Crystal & Space group & Method & Result \\
\hline
ReF$_7$ & P-1 & r2SCAN+rVV10 & electron effective mass m* 10.00 m_e \\
CoSi & P2$_1$/c & r2SCAN meta-GGA & V/N 10.6 A^3/atom \\
HfZrCO & R3m & r2SCAN meta-GGA & ħω_p (intraband, unscreened) 5.73 eV; lowest principal unscreened plasma frequency 3.37 eV; lowest bulk plasmon energy 16.95 eV; −ε′/ε″ (633 nm) 0.22; solar-weighted absorptance of an optically thick sample 33 %; daylight transmittance of a 10 nm film 42 % \\
BaSrAm$_2$O$_6$ & P2$_1$/m & r2SCAN meta-GGA & magnetic moment 0.00 μ_B/atom \\
Ca$_5$Mg$_2$Zn$_2$Ga & P4/mbm & r2SCAN meta-GGA & 3d-projected local density of states at the Fermi level per eV per calcium atom 0.67; 3d-projected local density of states at the Fermi level per eV per zinc atom 0.004; 4s-projected local density of states at the Fermi level per eV per gallium atom 0.031; 4p-projected local density of states at the Fermi level per eV per gallium atom 0.79 \\
Zr4AlC2P & P-6m2 & r2SCAN meta-GGA & G 103 GPa; E 250 GPa; negative ratio of transverse to axial strain 0.22; crystallographic density D$_x$ 5.58 g/cm³; bulk modulus under hydrostatic loading 147 GPa; universal elastic anisotropy (A$_U$) 0.04 \\
LiVTe$_3$O$_{12}$ & P2 & r2SCAN meta-GGA & hole mass along the b-axis 1.9 m_e; effective mass of holes at an angle of 22° to [10−1] 2.2 m_e; effective mass of holes at an angle of 19° to [101] 4.2 m_e \\
RaZnOS & Cmcm & r2SCAN shifted to the HSE06 gap & refractive index for 589 nm light polarised parallel to the a-axis 2.31; refractive index along the b axis at 589 nm 2.20; index of refraction along c at a wavelength of 589 nm 2.13 \\
Na$_3$PbIn$_3$I$_8$ & R-3m & r2SCAN+rVV10 & avg. Bader charge (Na) 0.86 e; avg. Bader charge (Pb) 1.01 e; avg. Bader charge (In) 0.64 e; avg. Bader charge (I) -0.69 e \\
Ba$_3$Zn$_3$Si$_2$ & Cmcm & r2SCAN meta-GGA & 5d-projected local density of states at the Fermi level per eV per barium atom 0.70; 3d-projected local density of states at the Fermi level per eV per zinc atom 0.008; 3p-projected local density of states at the Fermi level per eV per silicon atom 0.37 \\
MgCuAl & Cmcm & r2SCAN meta-GGA & position of the reflectivity dip 700 nm; reflectivity at the bottom of the spectral dip 66 % \\
GaNb$_4$Te$_8$ & R3m & r2SCAN+rVV10 & gallium electric field gradient (V$_{zz}$) -1.32 ×10²¹ V/m²; asymmetry parameter of the electric field gradient at Ga 0.00; abs(C$_Q$) for Ga 5.46 MHz; highest Ga NQR frequency 2.73 MHz \\
Ca$_6$FeN$_5$ & P6$_3$/mcm & r2SCAN meta-GGA & formation energy per atom -0.95 eV atom⁻¹ \\
BiSb$_3$Te$_6$ & R-3m & r2SCAN+rVV10 & density of states effective mass for electrons 0.30 m_e; N$_c$ at room temperature 4.1e+18 cm⁻³; gap to the next-higher conduction band 0.11 eV; hole mass 0.14 m_e; density-of-states mass m$_d$* for holes 0.14 m_e; valence band effective density of states N$_v$ at room temperature 1.3e+18 cm⁻³ \\
Ba$_2$SnS$_5$ & P2$_1$/c & r2SCAN+rVV10 & linear pressure coefficient of E$_g$ -29.0 meV/GPa; calculated V(dE_g/dV) 1.04 eV; calculated volume deformation potential of the minimum direct band gap 0.83 eV; bulk modulus under hydrostatic loading 35.9 GPa \\
BaCm$_2$Si$_3$O$_{10}$ & P2$_1$/m & r2SCAN meta-GGA & calculated fundamental gap including spin–orbit effects 3.61 eV \\
Cu$_4$AuAl & C2/m & r2SCAN meta-GGA & aluminum electric field gradient (V$_{zz}$) -0.56 ×10²¹ V/m²; asymmetry parameter of the electric field gradient at Al 0.72; abs(C$_Q$) for Al 1.97 MHz; highest Al NQR frequency 0.546 MHz \\
LiTaO$_2$ & P6$_3$/mmc & r2SCAN meta-GGA & mean Li Bader volume 2.9 Å^3; mean Ta Bader volume 11.3 Å^3; mean O Bader volume 11.9 Å^3 \\
GdAuTe$_2$ & P-42$_1$m & r2SCAN+rVV10 & energy above the hull (EAH) 59 meV/atom; cohesive energy per atom 4.27 eV atom⁻¹; crystallographic density D$_x$ 8.80 g/cm³; heat of formation with spin-orbit effects included -0.979 eV atom⁻¹ \\
PuCuAsF & P4/nmm & r2SCAN meta-GGA & formation energy per atom -1.90 eV atom⁻¹ \\
Sc$_2$CrH$_6$ & Fm-3m & r2SCAN meta-GGA & magnetic moment 0.00 μ_B/atom \\
NiZnSi & Pnma & r2SCAN meta-GGA & formation energy per atom -0.26 eV atom⁻¹ \\
Ca$_2$Au$_2$Ga$_3$ & C2/m & r2SCAN meta-GGA & bulk modulus B$_0$ 70 GPa \\
Na$_2$MnTiF$_8$ & Cmmm & r2SCAN+U shifted to the HSE06 gap & refractive index for 589 nm light polarised parallel to the a-axis 1.51; refractive index along the b axis at 589 nm 1.47; index of refraction along c at a wavelength of 589 nm 1.66 \\